First-principles data

Task: estimate the PET-OMat-S (machine-learned potential) result for Ru substituting for V in C15 TaV2 (space group Fd-3m) (1 in 16).
Answer: substitution energy -1.38 eV

Q: What does SG4 give for Ga_{Si} in YMo2Si2C (space group P4/mmm) (1-in-16 replacement) (remark: doubtful: it includes the strain energy of another functional's geometry)?
A: The substitution energy is 0.48 eV.

Q: What does PET-OMat-S (machine-learned potential) give for Cu substituting for Rh in SrRhNiGa2 (space group I-4m2) (1 in 5)?
A: The substitution energy is 1.11 eV.

Task: estimate the r2SCAN result for Sn_{Ge} (3-fold site) in Ca3Pt2Rh2Ge4 (space group C2/m) (1-in-12 replacement).
Answer: substitution energy 0.48 eV

Q: What does PET-OMat-S (machine-learned potential) give for As_{Te} in ordered GeSe0.5Te0.5 (space group R3m) (1-in-7 replacement)?
A: The substitution energy is 0.45 eV.

Q: What does PBEsol give for substitutional Re in alpha-Sn (1 in 32)?
A: The substitution energy is 3.88 eV.

Q: What does HSE06 give for Zn_{In} in TiVInC (space group P-3m1) (1-in-8 replacement)?
A: The substitution energy is 0.10 eV.

Task: estimate the PBEsol result for Lu_{Zr} in Cs2Cu2ZrTe4 (space group C222) (1-in-4 replacement).
Answer: substitution energy 0.36 eV

Task: estimate the BEEF-vdW result for As_{S} (4-fold site) in BaCo2S3 (space group Cmcm) (1-in-12 replacement) (remark: doubtful: it includes the strain energy of another functional's geometry).
Answer: substitution energy -0.11 eV

Q: What does optB88-vdW give for Ni_{Hf} (4-fold site) in Hf3Ge2 (space group P4/mbm) (1-in-18 replacement) (remark: doubtful: it includes the strain energy of another functional's geometry)?
A: The substitution energy is 1.53 eV.

Task: estimate the r2SCAN result for Pb substituting for Ta in TaAs (space group I41md) (1 in 18).
Answer: substitution energy 4.85 eV

Q: What does PBEsol give for Ga substituting for Au (site 1 of 2) in YAu3 (space group Pmmn) (1 in 24)?
A: The substitution energy is 0.16 eV.